Computed values

Sc₂Zr₂Zn in No. 139 was studied in r2SCAN, where its Vzz(Sc) equals -0.83 ×10²¹ V/m², its (Vxx − Vyy)/Vzz at the Sc site equals 0.00, its magnitude of CQ(Sc) equals 4.43 MHz, its max. NQR freq. (Sc) equals 0.949 MHz, its Vzz(Zr) equals -0.26 ×10²¹ V/m² and its (Vxx − Vyy)/Vzz at the Zr site equals 0.00.